{"formula": "Pb2Hg3S4Se", "sg": "Imm2", "xc": "DD-r2SCANH", "theoretical direct band gap [eV]": 1.333}
{"formula": "ordered MgSi0.5Ge0.5O3", "sg": "P1", "case": "+1.5% [001] uniaxial strain, lateral dimensions fixed", "xc": "GLLB-SC", "theoretical direct band gap [eV]": 2.815}
{"formula": "Ba2TlPCl2", "sg": "P-6m2", "xc": "PBE0@PBE", "theoretical direct band gap [eV]": 2.038}
{"formula": "C8H4N2Se2", "sg": "P21/c", "xc": "MN12-SX", "theoretical direct band gap [eV]": 3.727}